DFT results

When ordered W₀.₅Mo₀.₅N (P3m1) is calculated with DFT (PBEsol), the density of states within about 0.2 eV of the Fermi level is 0.641 states/eV per atom and the mean Fermi velocity is 3.686 10⁵ m/s.

When a neutral Hf vacancy in a sheet of Hf2ZrS6 (36-atom cell) is calculated with HSEsol (remark: doubtful: the cell's symmetry or starting geometry may have kept it from a lower structure), the calculated widest gap near the Fermi level is 0.983 eV, the calculated gap between filled and empty levels is 0.000 eV, the net spin moment of the cell is 4 μB and the largest spin moment on one atom is 0.357 μB.